[PBEsol on HSE06 geometries] alpha-quartz silica (space group P3₂21), P on the O site, charge 0, spin 1/2, about C1 symmetry, nucleus: O with 2 Si at 1.61 to 1.62 Å, 3.01 Å from the atom with the most spin: isotropic ¹⁷O HFCC = -6.97 MHz, uniaxial hyperfine constant b of the oxygen-17 nucleus (A∥ = a + 2b) = -3.71 MHz, ¹⁷O quadrupole coupling constant = -4.70 MHz, Voronoi spin population of the atom = 0.026 electrons
[PBEsol on HSE06 geometries] monoclinic hafnium oxide (space group P2₁/c), Cu on the Hf site, charge +1, spin 1, about C1 symmetry, nucleus: O with 3 Hf at 2.03 to 2.17 Å, 2.82 Å from the atom with the most spin (remark: a lower, rearranged state exists; the ground state is unsure): isotropic ¹⁷O HFCC = -1.18 MHz, uniaxial hyperfine constant b of the oxygen-17 nucleus (A∥ = a + 2b) = -3.72 MHz, ¹⁷O quadrupole coupling constant = 1.35 MHz, Voronoi spin population of the atom = 0.047 electrons
[DD-PBE0 on HSE06 geometries] theta-alumina, vacant O site, charge +1, spin 1/2, on the O site with 3 Al at a mean 1.83 Å, about Cs symmetry, nucleus: O with 4 Al at 1.77 to 1.99 Å, 1.77 Å from the atom with the most spin (remark: this charge is never the stable one): isotropic ¹⁷O HFCC = -14.9 MHz, uniaxial hyperfine constant b of the oxygen-17 nucleus (A∥ = a + 2b) = -3.01 MHz, ¹⁷O quadrupole coupling constant = -1.18 MHz, Voronoi spin population of the atom = 0.017 electrons